DFT results

compound & symmetry & theory & hole effective mass (harmonic mean over directions) [m₀] \\
\hline
cubic K$_{2}$TeCl$_{6}$ & Fm$\bar{3}$m & PBE & 2.184 \\